According to r2SCAN with HSE06's opening, amorphous SiO2/largely crystalline HfO2 with an oxide layer whose cations are 75% Ti and 25% Ho (remark: a learned potential made the glass; 4f levels left out) has a theoretical slab gap of 4.268 eV.